Crystal; Space group; System; Method; Remark; Result
reaction Mo((CH3)3CN)2(N(CH3)2)* → Mo((CH3)3CN)(N(CH3)2)* + (CH3)3CN* on Mo(110); -; -; RPBE//rev-vdW-DF2; this method puts whole depositions too far uphill; ΔE_r (each adsorbed species calculated separately) -1.37 eV
SiO₂(101) (α-cristobalite, 4.9 single silanols/nm²); -; band of the O-H stretch of OH bonded to Si (4 modes per cell), slab model with a cell area of 1.6 nm²; rev-vdW-DF2; -; average length of the bonds undergoing the stretching vibration 0.976 angstrom
pristine Co(0001); -; reaction CoCp2 → Co(C5H5)* + C5H5* (CoCp2 = bis(cyclopentadienyl)cobalt), 0.84 nm² periodic slab model; rev-vdW-DF2//r²SCAN+rVV10; "r2SCAN+rVV10 missed its lab check on barriers; crowded by its periodic images; from a constrained structure, not a true saddle; the adsorbed molecule has a nearly broken bond"; barrier height measured from the adsorbed state 0.56 eV
a shorted capacitor of wurtzite Al0.75Sc0.25N (0001) between Zr(0001) electrodes; -; 8 cation planes thick, ordered alloy with zigzag chains of the rarer cation, hcp Zr strained to fit the film, single domain; RPBE on r²SCAN+rVV10 geometries; "not checked against measurements; an interface reacted"; electric field in the film perpendicular to the interfaces (positive in the polarisation direction) 4.8 MV/cm
CuCl₂ in its bulk form; C2/m; etch reaction CuCl2(s) + en(g) → CuCl2(en)(g) (en = ethylenediamine); rev-vdW-DF2//r²SCAN+rVV10; only r2SCAN+rVV10 has a lab check's verdict; energy change of the overall reaction per etched atom 0.00 eV
fragmentation of an isolated Si(NCO)₃ molecule into Si(NCO)₂⁻ and NCO upon electron attachment; -; -; ωB97M-V//ωB97X-D3(BJ); not checked against measurements; 0 K thermochemical threshold energy 1.97 eV
gas-phase ion-pair formation e⁻ + nBuNH2 → nPr⁻ + CH2NH2⁺ + e⁻; -; parent molecule: butylamine; B2GP-PLYP-D3(BJ)//ωB97X-D3(BJ); not checked against measurements; 0 K thermochemical threshold energy 9.71 eV
CH3 adsorbed on Ru(0001) precovered with 13.8 O per nm²; -; 1.02 nm² cell; rev-vdW-DF2; -; "shortest C–Ru bond length between adsorbate and surface 2.20 angstrom; length of the longest C-H bond within the adsorbed species 1.10 angstrom"